First-principles data

Formula & Space group & Case & Method & Q_Bader(Sb), q = +2 [e] & Q_Bader(Sb), q = +1 [e] & Q_Bader(Sb), q = 0 [e] \\
\hline
luzonite Ga3AlAs4 & No. 215 & Sb-for-Ga substitution (Sb_Ga), alloy with an ordered atomic arrangement & r2SCAN meta-GGA & 0.60 & 0.60 & 0.59 \\